Calculated properties

r²SCAN with a full core hole predicts that an O atom (neighbours Ga at 1.83 Å (which has 4 O), Zn at 1.89 Å (4 O), Ga at 1.90 Å (5 O)) in amorphous oxide of Ga and Zn in the atomic ratio 1:1 (melt-quench model no. 4, without defects, 1 eV smearing, energy calibration from the experimental ZnO peak position) (remark: not checked against measurements; a learned potential made the glass) has an O K-edge absorption cross section at the 1st of 5 peaks of 0.92 Mb, a maximum cross-section σ$_{max}$ of O K-edge absorption peak 2 of 5 of 0.85 Mb, an O K-edge NEXAFS cross section at the 3rd of 5 maxima of 1.02 Mb, an O K-edge NEXAFS peak height (absolute cross section, 4th of 5 peaks) of 0.68 Mb and an O K-edge NEXAFS peak height (absolute cross section, 5th of 5 peaks) of 0.45 Mb.